DFT results

Calculations on Rb3VO(CO3)(O2)2 (Cm, no. 8) with r²SCAN yield a stiffness coefficient c44 of 16.0 GPa, a stiffness coefficient c55 of 14.6 GPa, a stiffness coefficient c66 of 6.7 GPa, a stiffness coefficient c15 of 1.3 GPa, a stiffness coefficient c25 of 0.3 GPa and a stiffness coefficient c35 of 0.0 GPa.

Calculations on Mg8NiZn2 (C2/m, no. 12) with r²SCAN yield a stiffness coefficient c11 of 87.2 GPa, a stiffness coefficient c12 of 20.0 GPa, a stiffness coefficient c13 of 31.1 GPa, a stiffness coefficient c22 of 104 GPa, a stiffness coefficient c23 of 36.1 GPa and a stiffness coefficient c33 of 89.5 GPa.

Calculations on La2Au4Ga3Ge (P-4m2, no. 115) with r²SCAN yield a stiffness coefficient c11 of 148 GPa, a stiffness coefficient c12 of 62.1 GPa, a stiffness coefficient c13 of 90.3 GPa, a stiffness coefficient c33 of 132 GPa, a stiffness coefficient c44 of 39.2 GPa and a stiffness coefficient c66 of 28.0 GPa.

With r²SCAN, we obtain for PbTa2V2O11 (R-3m, no. 166) a stiffness coefficient c11 of 191 GPa, a stiffness coefficient c12 of 92.7 GPa, a stiffness coefficient c13 of 69.8 GPa, a stiffness coefficient c33 of 139 GPa, a stiffness coefficient c44 of 36.1 GPa and a stiffness coefficient c14 of 10.6 GPa.

Calculations on C6H12N2O6P2Zn2 (P21/c) with r²SCAN+rVV10 (remark: elastically unstable) yield a stiffness coefficient c11 of 24.5 GPa, a stiffness coefficient c12 of 14.9 GPa, a stiffness coefficient c13 of 21.3 GPa, a stiffness coefficient c22 of 57.6 GPa, a stiffness coefficient c23 of 19.4 GPa and a stiffness coefficient c33 of 62.0 GPa.

With r²SCAN, we obtain for Pd7AgP2 (I4/mmm, no. 139) a stiffness coefficient c11 of 217 GPa, a stiffness coefficient c12 of 157 GPa, a stiffness coefficient c13 of 123 GPa, a stiffness coefficient c33 of 237 GPa, a stiffness coefficient c44 of 38.6 GPa and a stiffness coefficient c66 of 61.7 GPa.

Calculations on ScZrAu2 (Pm) with r²SCAN yield a stiffness coefficient c46 of 1.8 GPa.

Calculations on CuAuSe2S2 (P21/m, no. 11) with r²SCAN yield a stiffness coefficient c44 of 30.2 GPa, a stiffness coefficient c55 of 24.0 GPa, a stiffness coefficient c66 of 26.2 GPa, a stiffness coefficient c15 of 0.2 GPa, a stiffness coefficient c25 of 0.9 GPa and a stiffness coefficient c35 of 14.5 GPa.